DFT results

compound & symmetry & functional & frequency of the lowest Γ-point optical mode (negative values denote imaginary frequencies) [cm-1] \\
\hline
hexagonal MoSeTe & P63mc & rVV10 & 23.68 \\